DFT results

[GGA-PBE] BeGeP2 (R3m): energy of formation = -0.2 eV per atom
[GGA-PBEsol] Mo2NbN3 (P-6), -1.5% uniaxial strain along [0001]: volume = 11 Å³ per atom
[MACE-MPA-0 (machine-learned potential)] BaAl2ZrO6 (P4/mmm, #123), at a pressure of 2.5 GPa: volume = 11 Å³ per atom
[PBE+U] Na4FeO3 (Cc, #9): largest spin moment on one atom = 3.690 μB